NbCo4Al (F-43m) by PBEsol -> density of states within about 0.2 eV of the Fermi level 1.232 states/eV per atom
LiNCO (R-3) by r2SCAN -> static permittivity 7.0